Computed values

## clean 2×1-reconstructed Si(001) surface, band of the Si-H stretch of SiH3 bonded to Si (the higher in wavenumber of 2 such; one mode per cell) at the reacting site after the step Si2H6(g) → Si2H5* + H* (at the two atoms of one dimer (bare Si and bare C)), cell covering 2.4 square nanometres
DFT (PBEsol) results
remark: not checked against measurements; the product may have lower forms; rough, from few k-points
infrared intensity (per cell, summed over both in-plane directions): 25 km/mol

## gaseous Ru(CO)(PF3), name: carbonyl(trifluorophosphine)ruthenium
ωB97X-D3(BJ) results
remark: a ground state's spin is unsure
Ru-C distance: 1.787 Å
Ru-P distance: 2.075 Å
C-Ru-P angle: 86 degrees

## AlN, interstitial Ta atom
DFT (r2SCAN) results
remark: the guest may have taken a host atom's site
Bader charge of the Ta atom (defect charge +4): 2.12 e

## baddeleyite-type HfO$_2$, C-for-O substitution, charge +4, at a 3-fold site of O, C1 symmetry, local vibrational mode: the highest of 3, mainly a stretch of O-C
DFT (r2SCAN) results
share of the mode's kinetic energy (on the defect's C): 0.61
share of the mode's kinetic energy (on an O 1.30 Å from the defect's C): 0.33
share of the mode's kinetic energy (on an O 1.33 Å from the defect's C): 0.05

## splitting of surface-bound Al(C$_2$H$_5$)(acac) into Al(C$_2$H$_5$) and acac adsorbates on the NiAl(110) surface terminated by aluminum and nickel, acac: acetylacetonate
r2SCAN+rVV10//rev-vdW-DF2 results
remark: this method puts whole depositions too far uphill
reaction energy (each species adsorbed separately): 0.85 eV

## wurtzite Al$_{0.75}$Sc$_{0.25}$N with substitutional Si (8.33% of cations) and substitutional C (8.33% of anions), relaxed lattice parameters and positions (zero stress), one Al$_{32}$Sc$_{12}$Si$_4$C$_4$N$_{44}$ SQS, no configurational averaging
r2SCAN+rVV10 results
remark: not checked against measurements
lattice constant a: 3.224 Å
lattice constant c: 4.978 Å

## Ti (No. 194), random substitution of titanium by phosphorus, 3.1 defects per 100 lattice sites
DFT (PBEsol) results
density of states at the Fermi level: 1.0 states/(eV atom)

## aqueous complexation reaction [La(H$_2$O)$_9$]³⁺ + H$_2$PO$_4$⁻ = [La(H$_2$PO$_4$)(H$_2$O)$_8$]²⁺ + H$_2$O, ligand, in any protonation state: phosphate
LC-ωPBE-D3(BJ)/SMD//B3LYP-D4 with no outer waters results
remark: the same calculation in ωB97M-V/SMD missed its lab check; the method's mean absolute error on like measurements is 8.8 log units
log10 of the binding constant at 25 °C: 4.1

## neutral hydrolysis of the Si-N bond in the silicon oxynitride cluster model Si(OSiH$_3$)$_2$(OH)-NHSiH$_3$ in water, extra explicit H2O: 3, medium: pure water, mechanism: associative
ωB97M-V/SMD//B3LYP-D4 results
remark: this method missed its lab check
electronic energy of the third intermediate relative to the separated reactants (adduct): -44.1 kJ/mol
electronic energy of the fourth transition state relative to the separated reactants (Si-N breaks): -34.4 kJ/mol
electronic energy of the product complex relative to the separated reactants: -67.3 kJ/mol

## a-In–Ga–Zn–O with cation ratio In:Ga:Zn = 10:1:1, O atom (bonded to 3 In and 1 Zn; 3.99 Å from the defect) at an O vacancy holding two H (charge +2; as one H on metal and a hydroxyl; the missing O was bonded to 3 In and 1 Zn; nearest metals In at 1.9 Å, In at 2.3 Å, Zn at 2.6 Å, In at 2.8 Å and In at 3.4 Å)
DFT (r2SCAN) results
remark: not checked against measurements; a learned potential made the glass; without the cell's charged background, about 0.2 eV higher per unit of positive charge; with the core hole its sign may differ
initial-state O 1s binding-energy shift (relative to its element's mean in the defect-free film): 0.50 eV
initial-state O 1s binding-energy shift (relative to the same atom without the defect): 0.33 eV

## clean (100)-oriented TiN surface, reaction [C2H3O2]* + Hf(NMe2)4 → NMe2* + [C2H3O2]Hf(NMe2)3* (Hf(NMe2)4 = tetrakis(dimethylamido)hafnium) at a full inhibitor layer of acetic acid (bound by AcOH → C2H3O2* + ½ H2; 5.6 per nm²), less one molecule per cell,, lateral cell area 1.78 nm², under 10 Pa of gas
transition-state theory on r2SCAN+rVV10 results
remark: not checked against measurements; with estimated vibrations
log10 of the reverse rate constant in s⁻¹ (250 °C): 10.6

## a-In-Zn-O (cation ratio In:Zn = 1:1), Zn atom (bonded to 4 O; 2.69 Å from the defect) at an O vacancy (charge +2; the missing O was bonded to 3 In and 2 Zn; nearest metals In at 2.0 Å, In at 2.4 Å, Zn at 2.5 Å, Zn at 2.7 Å and In at 2.7 Å)
HSE06 on r2SCAN geometries results
remark: such values missed their lab check; a learned potential made the glass
quadrupole coupling C_Q of ⁶⁷Zn: -19.5 MHz

## a single Co adatom on one layer of pseudomorphic Pd on Ru(0001)
transition-state theory on PBEsol with r2SCAN+rVV10's prefactor results
remark: not checked against measurements; the added element's arrangement is assumed
rate per path of hopping in the easiest direction (25 °C): 5.6e+10 s⁻¹

## nitrogen-doped 4H-SiC (P6_3mc) containing 1.3×10²¹ cm⁻³ of substitutional N_C (2.78% of that sublattice), periodically repeated neutral dopants, h site coordinated by 4 Si, r2SCAN lattice constants of the pristine host, site symmetry 3m, no SOC
HSE06 on r2SCAN geometries results
remark: not checked against measurements; another form is close in energy, and other methods may prefer it
shift on doping of the lowest level into which the conduction band edge splits: -0.064 eV
spectral weight of the lowest level into which the conduction band edge splits: 92 %
shift on doping of the second-lowest level into which the conduction band edge splits: 0.010 eV
spectral weight of the second-lowest level into which the conduction band edge splits: 8 %

## bare amorphous Al2O3, (dimethylamino)trimethylsilane adsorbed, 1.11 nm² cell, gas at 10 Pa
transition-state theory on HSE06-D3(BJ)//r2SCAN+rVV10 results
remark: not checked against measurements; one patch of a glass that a learned potential made
log10 of the equilibrium fractional coverage by the intact molecule, ignoring reactions (250 °C): 0.0

## C–H bond cleavage in adsorbed cyclopentadienyl to give cyclo[CCHCHCHCH]* + H* on Al/Rh-terminated RhAl(110)
optB88-vdW//rev-vdW-DF2 results
remark: the same calculation in rev-vdW-DF2 missed its lab check
activation barrier from the adsorbed reactant: 1.00 eV

## non-crystalline InGaZnO$_4$ formed by cooling at 270 kelvin per picosecond, O atom (bonded to 2 Ga and 1 Zn; 3.74 Å from the defect) at interstitial H (charge +1; as a hydroxyl; nearest metals Ga at 2.3 Å, Ga at 2.7 Å, Zn at 2.7 Å, In at 2.8 Å and Zn at 3.0 Å)
HSE06 on r2SCAN geometries results
remark: such values missed their lab check; a learned potential made the glass
quadrupole coupling C_Q of ¹⁷O: 4.32 MHz

## bare W(110), surface W atom (bonded to 10 W, and to C of the adsorbate; level with the adsorbate-free surface's top heavy atom; one of 2 alike) beside intact adsorbed benzene, coverage 0.88 per nm²
RPBE ΔSCF on r2SCAN+rVV10 geometries results
remark: its lab check passed, but had no case like this
core-level W 4f7/2 binding energy (from the Fermi level, calibrated to one measured line): 31.17 eV
core-level W 4f7/2 binding-energy shift (relative to the substrate's own line): -0.22 eV

## aqueous reaction H3PO4 + Ge(OH)3(NHGe(OH)3) → P(O)(OH)2(OGe(OH)3) + Ge(OH)3(NH2), un-ionized molecules at 1 M in pure water, without explicit solvation
DLPNO-CCSD(T)/CBS//B3LYP-D4 plus ωB97M-V/SMD solvation results
remark: checked against only a few measurements
Gibbs energy of reaction at 25 °C: -14.5 kJ/mol

## the gas-phase reaction P(NHMe)3 → PH(NHMe)2 + HN=CH2
ωB97M-V//PBE0-D3(BJ) results
remark: not checked against measurements
reaction enthalpy at 298 K: 129.6 kJ/mol
Gibbs energy of reaction at 298 K and 1 bar: 82 kJ/mol
Gibbs energy of reaction at 500 K and 1 bar: 48 kJ/mol
Gibbs energy of reaction at 700 K and 1 bar: 15 kJ/mol

## Pt_5/W$_2$N(001), tetragonal β-Mo$_2$N prototype, unterminated, prior to any reaction with the substrate
RPBE results
remark: the same calculation in r2SCAN+rVV10 missed its lab check; rests on an intact structure that is metastable against reacting with the surface; the surface is metastable, as it has a lower form
energy of the heaped or upright form less the flat-lying form: 2.30 eV

## 4H-SiC (No. 186), Ge–vacancy defect pair (Ge$_{\mathrm{Si}}$–V$_{\mathrm{C}}$), 4H polytype, charge -1, spin 1/2, on the hexagonal site of C and the hexagonal site of Si, about C1 symmetry, nucleus: C with 4 Si at 1.87 to 1.89 Å, 4.81 Å from the atom with the most spin
DD-PBE0 on HSE06 geometries results
isotropic ¹³C hyperfine coupling a: 20.9 MHz
axial ¹³C hyperfine coupling b (A∥ = a + 2b): 3.19 MHz
net spin on the atom (in its Voronoi cell): 0.033 electrons

## Li–Fe pair (neutral atoms, isolated), head-on impact, CM-frame energies, lowest electronic state obtained
scalar-relativistic MP2 results
remark: not checked against measurements
distance of closest approach (at 1000 eV): 0.2591 Å
distance of closest approach (at 3000 eV): 0.1491 Å

## clean (-111) face of ZrO$_2$ in the monoclinic phase, Si atom (in C3H9Si; bonded to 3 C, and to O of the surface) of the adsorbed product of the step SiMe3(NMe2) → SiMe3* + NMe2*, coverage = 0.75/nm2
r2SCAN ΔSCF on r2SCAN+rVV10 geometries results
remark: its lab check passed, but had no case like this; the product may have lower forms
core-level Si 2p3/2 binding energy (from the vacuum level of the adsorbate-free surface, calibrated to one measured line): 105.90 eV

## an O vacancy with added 2 H near the interface of amorphous Al2O3 on amorphous InGa3Zn2O8, 0.3 Å into the amorphous InGa3Zn2O8 from interface 1
DFT (r2SCAN) results
remark: one site in one model; includes a wider rearrangement of the stack; a lower structure may be missing; the passivant doesn't stay bonded at the defect; a nearby site is lower; a lower state of another sort isn't counted; an unsure charge correction; its depth differs with its charge; not checked against measurements
passivation reaction energy (negative if exothermic) exchanging atoms with H2 molecules (Fermi level at mid-gap of amorphous InGa3Zn2O8): -1.25 eV

## reaction SiC* → C* + Si* on Si-terminated C54-TiSi2(111)
harmonic transition-state theory on r2SCAN+rVV10//rev-vdW-DF2 results
remark: the same calculation in rev-vdW-DF2 missed its lab check on barriers; the surface itself rearranges
log10 of the backward rate constant in s⁻¹ (300 °C, per site at unit coverages): 6.1

## C dangling bond (backed by three Si, a C adatom over a second-layer C) near the interface of nitrided SiO2 on the polar faces of 4H-SiC, 0.5 Å into the amorphous SiO2 from interface 1, the Si face, (0001), of 4H-SiC against nitrided SiO2, total charge +1, reaction: C-H + H on an anion → bare C + H2
hybrid DFT (HSE06) results
remark: one path at one site in one model; the bonds that change differ from those named; an end point may not be fully relaxed; the path dips below its start; the reactants have a lower arrangement; this method missed its lab check
energy of the initial state relative to the neutral dangling bond alone, H2 in the gas and a hole at the valence edge of 4H-SiC: -2.81 eV

## zircon-type HfSiO$_4$, B-for-Si substitution, charge 0, spin 1/2, about Cs symmetry, nucleus: Si with 4 O at 1.62 to 1.63 Å, 3.2 Å from the atom with the most spin
PBEsol on HSE06 geometries results
remark: the isotropic part lacks core polarization
isotropic ²⁹Si hyperfine coupling a: 1.73 MHz
axial ²⁹Si hyperfine coupling b (A∥ = a + 2b): -0.26 MHz

## PdBaSi (No. 198), cell and coordinates from the r²SCAN meta-GGA
LAK + Boltzmann transport with a constant relaxation time results
remark: the same calculation in r2SCAN missed its lab check on Hall coefficients for a constant mean free path
ordinary weak-field Hall coefficient at 295 K (negative if electron-like): 12.7 ×10⁻¹⁰ m³/C

## a-In–Ga–Zn–O with cation ratio In:Ga:Zn = 3:1:2, O atom (bonded to 4 In; 3.15 Å from the defect) at an O vacancy holding one H (charge +1; as H on metal; the missing O was bonded to 2 In, 1 Ga and 1 Zn; nearest metals In at 2.0 Å, In at 2.2 Å, Ga at 2.3 Å, Zn at 2.9 Å and Ga at 3.3 Å)
DFT (r2SCAN) results
remark: not checked against measurements; a learned potential made the glass; without the cell's charged background, about 0.2 eV higher per unit of positive charge; with the core hole its sign may differ
initial-state O 1s binding-energy shift (relative to its element's mean in the defect-free film): 0.02 eV
initial-state O 1s binding-energy shift (relative to the same atom without the defect): -0.32 eV

## Ga-doped polar orthorhombic Hf$_{0.5}$Zr$_{0.5}$O$_2$ (Pca2₁) with Ga on 6.25% of cation sites and charge-compensating vacancies on 1.56% of O sites, (001) film under -1% biaxial strain, one quasirandom Hf$_{15}$Zr$_{15}$Ga$_2$O$_{63}$ supercell, lowest of the unconstrained polarization-reversal paths found, 32 f.u. reversed
HSE06 on r2SCAN+rVV10 geometries results
remark: not checked against measurements
switching barrier: 28.2 meV per formula unit

## Co(0001) (clean surface), ordered monolayer of the phosphonic acid C8H19O3P (R-PO(OH)2 → RPO3* + H2, R = octyl), 3.17 molecules/nm², 1 per cell
optB88-vdW on rev-vdW-DF2 geometries results
remark: not checked against measurements; uncertain by about 0.2 μB
change in the ferromagnetic slab's spin moment on coating: 0.1 μB per molecule